Simulation summary

* rhombohedral As1 N1 Ti2 [R3m]: r²SCAN mean atomic volume 12.8 Å^3/atom
* (11-20)-oriented 1T-PdSe2 surface, 3.8 Å slab: HSE density of states within about 0.2 eV of the Fermi energy 0.246 states/eV per atom
* hexagonal intermetallic SrNb6Sn6 [P6/mmm], neutral strontium on the tin site (Sr_Sn) (site 3 of 3), 26-atom simulation cell: r²SCAN average nearest-neighbor outward relaxation at the defect site 0.024 Å, largest atomic shift in the host crystal 0.497 Å
* trigonal intermetallic Ru5Co3 [P3m1]: GGA-PBEsol minimum optical phonon frequency ω_min at the Γ point (imaginary modes negative) 66.39 cm^-1
* HfZn2Ga2 [Cmcm], (110) surface, 7.6 Å film: r²SCAN mean nearest-neighbor separation 2.619 Å, slab thickness between the outermost nuclei 6.867 Å, shortest interatomic distance 2.491 Å
* Mo3VS7Te [Pm], Sb substituting for S (site 7 of 7), 1 in 14: r²SCAN+D3(BJ) unit-cell edge length a 5.546 Å, b-axis length 3.216 Å, lattice constant c 12.75 Å, mean distance between the dopant and its 3 nearest neighbours 2.775 Å, volume change per atom 2.350 %
* Y2PdGe [P21/m], (001) surface, 14.5 Å film: r²SCAN+SOC density of states within about 0.2 eV of the Fermi energy 0.323 states/eV per atom
* Zr2SSe2Te [Cm], sheet, 1 layer: HSE06+D3(BJ) calculated band gap Eg 0.47 eV
* monoclinic Cu2 H3 K1 O10 Se2 [C2/m], neutral vacant copper site (Va_Cu), 36-atom simulation cell: PBEsol0 (remark: doubtful) calculated width of the largest electronic gap close to EF 2.220 eV
* AgCu2PS4 [Pmn21], I substituting for S (site 2 of 3), 1 in 16: HSE calculated width of the largest electronic gap close to EF 0.925 eV, calculated energy of the lowest unoccupied state relative to the highest occupied state 0.925 eV, total magnetic moment per cell 1 μ_B, largest on-site spin moment 0.233 μ_B
* ScPt2Ag [I4/mmm]: GGA-PBEsol density of states within about 0.4 eV of the Fermi energy 0.360 states/eV per atom
* MoGeO2 [R-3m]: PBEsol+DMFT calculated band gap Eg 0.00 eV
* monoclinic barium vanadium oxide (BaV3O8) [P21/m], barium-site strontium (Sr_Ba), 1 out of 4: GGA-PBEsol calculated width of the largest electronic gap close to EF 1.709 eV, calculated energy of the lowest unoccupied state relative to the highest occupied state 0.212 eV
* monoclinic Hf1 O7 Sc2 Si1 [Cm], neutral vacant hafnium site (Va_Hf), 44-atom simulation cell: r²SCAN+D3(BJ)-ATM total magnetic moment per cell 4 μ_B, largest on-site spin moment 0.831 μ_B
* hexagonal CmCl3 [P63/m]: HISS calculated band gap Eg 6.06 eV
* tetragonal titanium rhodium nickel boride (Ti2Rh4Ni2B) [I4/mmm], (1 0 1) surface, 4.4 Å slab: GGA-PBEsol density of states within about 0.2 eV of the Fermi energy 1.380 states/eV per atom
* monoclinic intermetallic Nb4Ru [C2/m]: GGA-PBEsol density of states within about 0.2 eV of the Fermi energy 0.764 states/eV per atom, arithmetic mean of the Voigt and Reuss shear moduli 75.23 GPa, aggregate Young's modulus Y (VRH) 201.6 GPa, Poisson's ratio (Voigt–Reuss–Hill average) 0.340, longitudinal wave speed cL in a polycrystal 5.728 km s⁻¹, transverse wave speed cT in a polycrystalline solid 2.819 km s⁻¹
* cubic palladium thallium fluoride (PdTl2F6) [Fm-3m]: optPBE-vdW (remark: doubtful: it includes the strain energy of another functional's geometry) E_form -1.76 eV atom⁻¹
* monoclinic cadmium zinc sulfide (Cd3ZnS4) [Cc], neutral vacant sulfur site (Va_S) (site 4 of 4), 32-atom simulation cell: r²SCAN calculated width of the largest electronic gap close to EF 2.011 eV, calculated energy of the lowest unoccupied state relative to the highest occupied state 2.011 eV
* tetragonal francium lithium magnesium telluride (FrLiMgTe2) [I-4m2], (1 0 0) surface, 11.5 Å slab: GGA-PBEsol (remark: doubtful: the cells may differ in a second way, such as a distortion that only some of them made, so their differences needn't come from the stated change) VBM depth below vacuum 4.47 eV
* orthorhombic indium antimonide (InSb) [Cmcm], indium-site cobalt (Co_In) (site 1 of 2), Co doping level: 16.7%: r²SCAN (remark: doubtful: the cells may differ in a second way, such as a distortion that only some of them made, so their differences needn't come from the stated change) density of states within about 0.4 eV of the Fermi energy 0.472 states/eV per atom
* Sr3Al2Ge4 [C2/m], (110) surface, 7.9 Å film: HSE12 calculated band gap Eg 0.25 eV
* tetragonal As4 La5 S1 [I4/mmm]: r²SCAN unit-cell edge length a 4.344 Å, lattice constant c 30.69 Å, volumetric mass density 5.885 g/cm³, mean nearest-neighbor separation 3.039 Å, shortest interatomic distance 3.001 Å
* tetragonal intermetallic Sr2Cu [I4/mmm]: r²SCAN mean atomic volume 35.1 Å^3/atom